Calculated properties

PBEsol run on (110) Ru4WTa5 surface (P4/mmm, no. 123), film thickness 6.8 Å finished: electronic density of states near the Fermi level (within about 0.2 eV) = 0.780 states/eV per atom
HSE12s run on ZrScN2 (P4/mmm, no. 123) finished: electronic density of states near the Fermi level (within about 0.4 eV) = 0.179 states/eV per atom
HSE06 run on In7Te10 (R32), Mo substituting for In (site 1 of 3), 1 in 14 (remark: doubtful: a missing or small moment may come from starting with too little spin, or none) finished: theoretical largest eigenvalue gap in the neighborhood of the Fermi level = 1.098 eV, theoretical gap between the highest occupied and lowest unoccupied levels = 1.098 eV, total spin magnetic moment of the cell = 1 μ_B, highest spin moment of any atom = 0.930 μ_B
PBEsol run on CuNiC4N4, sheet finished: a = 6.914 Å, z_max − z_min of the atomic positions = 0.000 Å
r2SCAN run on Co2AgCu (I4/mmm), (100) surface, 7.1 Å film finished: surface energy per unit area = 1.60 J/m^2
HSEsol run on (100) In3Ir surface (Pnma, no. 62), film thickness 3.7 Å finished: workfunction = 3.65 eV
HSE12+SOC run on PtZrHfSe6 (Cm, no. 8), sheet, thickness of 2 layers finished: theoretical minimum direct band gap = 1.399 eV
HSE06 run on bixbyite Y2O3, Na_Y center (site 1 of 2), substituted fraction x = 1/16 finished: theoretical largest eigenvalue gap in the neighborhood of the Fermi level = 4.996 eV, theoretical gap between the highest occupied and lowest unoccupied levels = 0.000 eV, total spin magnetic moment of the cell = 2 μ_B, highest spin moment of any atom = 0.227 μ_B [experiment: undoped Y2O3 (cubic, Ia-3): band gap 5.6 eV]
BEEF-vdW run on TaZr3S8 (R-3m, no. 166), sheet, thickness of 3 layers finished: electronic density of states near the Fermi level (within about 0.2 eV) = 0.360 states/eV per atom
MS-B86bl run on (110) Sn3Se4 surface (C2/m, no. 12), film thickness 3.8 Å finished: CBM depth below vacuum = 4.44 eV
r2SCAN run on Cu4Ni3Co (R3m, no. 160) finished: a = 2.483 Å, unit-cell parameter c = 49.50 Å, crystallographic density D_x = 9.224 g/cc, average nearest-neighbor distance ⟨d_NN⟩ = 2.471 Å, shortest interatomic distance = 2.437 Å
HSE06 run on CaMg2Y3 (P4/mmm), (110) surface, 5.3 Å film (remark: doubtful: it includes the strain energy of another functional's geometry) finished: surface energy per unit area = 0.83 J/m^2
PBEsol run on Zr4CN3 (P-3m1) finished: formation enthalpy = -1.60 eV atom⁻¹
PBEsol run on Ga4In3PAs6 (P1, no. 1), neutral Ga_In center (next to 3 As and 1 P), 28-atom cell, chemical potentials of the pure elements finished: defect formation enthalpy ΔH_f = -0.28 eV
PET-MAD-S 1.6 (machine-learned potential) run on (010) CuAg5 surface (Cm, no. 8), film thickness 5.6 Å finished: surface energy per unit area = 1.12 J/m^2
vdW-DF2 run on Cu21SiGe2 (Immm, no. 71) finished: electronic density of states near the Fermi level (within about 0.4 eV) = 0.276 states/eV per atom